Computed values

According to optB88-vdW//rev-vdW-DF2, NH₃* + F* -> NH₂* + HF* on Co/Si-terminated CoSi₂ (110) (remark: the same calculation in rev-vdW-DF2 missed its lab check) has an E_a relative to separately adsorbed reactants of 1.48 eV.
According to LAK on r²SCAN geometries, C-doped cubic BN (F-43m) with 3.12% of the N sites substituted (2.7×10²¹ cm⁻³) (ordered doping, neutral -43m-symmetry centers, lattice parameters constrained to undoped r2SCAN values, excluding spin-orbit coupling) (remark: not checked against measurements; another form is close in energy, and other methods may prefer it) has a carrier group velocity at the Fermi surface divided by that of the pristine host band, corrected for the array's zone folding of 0.93, an unfolded spectral weight at the Fermi wave vector k_F of 71 %, a C contribution to the band at the Fermi level of 14 % and a fraction of the band on the replaced host atom prior to doping, at the Fermi surface of 2.6 %.
According to PBEsol ΔSCF on r²SCAN+rVV10 geometries, an O atom (bonded to O and Si of the surface) of reacted atomic O (turned into HO2 (with OH from the slab, on Si)) on hydroxylated α-quartz SiO₂(101̄0) with 7.6 vicinal silanol groups per nm² (surface concentration Γ = 0.76 nm⁻²) (remark: not checked against measurements; other products may be lower; less sure, as electrons probably drifted into a level that the hole pulls down) has a ΔBE(O 1s) vs. gas-phase H₂O (reference O bonded to 2 H) of -0.49 eV.
At the harmonic transition-state theory on optB88-vdW//rev-vdW-DF2 level, the reaction Hf(CH3)2Cp2* → Hf(CH2)(CH3)Cp2* + H* on Hf/N-terminated HfN(100) (remark: the same calculation in rev-vdW-DF2 missed its lab check on barriers; an adsorbed state has a lower form, perhaps behind a barrier; the barrier may be too low, as DFT didn't follow the whole path) shows a log10 of the rate constant of the forward reaction in s⁻¹ at 200 °C of 0.9, a log10 of the rate constant of the forward reaction in s⁻¹ at 300 °C of 2.8 and a log10 of the rate constant of the forward reaction in s⁻¹ at 400 °C of 4.2.
According to r2SCAN meta-GGA, a Zn atom (bonded to 5 O; to 4 O without the defect; 2.66 Å from the defect) at interstitial H (charge -1; as a hydroxyl; nearest metals Zn at 2.5 Å, Zn at 2.7 Å, In at 2.7 Å, In at 3.0 Å and In at 3.0 Å) in amorphous In-Zn oxide (In:Zn = 2:1) (remark: such values missed their lab check; a learned potential made the glass; the structure isn't a minimum in HSE06; it may ionize in a larger cell; metals trap two of the electrons, and in HSE06 such forms are almost never as stable as charge +1; includes a lasting rearrangement of the glass) has a ⁶⁷Zn quadrupolar coupling constant C_Q of -24.7 MHz and a η (EFG) of 0.36.
According to r2SCAN meta-GGA, a perfect crystal of hcp Ru (uniaxial extension normal to (101̄3), 0 K, transverse dimensions held constant, no shearing, minimal periodic cell forbids slip, + = tension) has a tensile stress at 13.5% strain of 39.2 GPa, a tensile stress at 15% strain of 37.5 GPa, a tensile stress at 18% strain of 35.0 GPa and a tensile stress at 21% strain of 33.5 GPa.
At the optB88-vdW//rev-vdW-DF2 level, the reaction Rh(CH2CHCH2)2* + H* → Rh(CH2CHCH2)* + CH3CHCH2* on Rh(100) (remark: the same calculation in rev-vdW-DF2 missed its lab check; the saddle is only one stage's, and another may be higher; DFT didn't follow the whole path) shows an E_a relative to separately adsorbed reactants of 0.87 eV.
At the r²SCAN molecular dynamics level, one impact of a neutral 50 eV Ar atom on bare (100) face of Si with tilted dimers in p(2×2) periodicity (incident at 55° from the normal, on a line that passes 1.52 Å from Si 0.7 Å below the top and 1.34 Å from Si 1.4 Å below the top, slab at 0 K, depths below the host's highest atom, negative above it) (remark: one trajectory, not a mean) shows an E_kin,slab(t = 26 fs) of 0.01 eV, an E_kin,slab(t = 30.2 fs) of 0.05 eV, an E_kin,slab(t = 48.4 fs) of 4.43 eV, an E_kin,slab(t = 51.8 fs) of 12.19 eV, an E_kin,slab(t = 98.7 fs) of 31.78 eV and an E_kin,slab(t = 179.8 fs) of 6.53 eV.